First-principles data

At the GGA-PBE level, Sr<sub>2</sub>ZrSnO<sub>6</sub> (space group Pmm2, orthorhombic) shows a heat of formation of -2.74 eV per atom.
At the vdW-DF-cx level, Ta<sub>6</sub>CN<sub>2</sub> (space group P312, trigonal) (remark: doubtful: it includes the strain energy of another functional's geometry) shows a heat of formation of -1.05 eV per atom.